Co3Ni2Ag3 in Cmmm, no. 65 was studied in N12 (remark: doubtful: the cell and its end members may not have kept one structure), where its alloy formation enthalpy from the Cmmm parent compounds Ni5Ag3 and Co5Ag3 equals 22.26 meV atom⁻¹.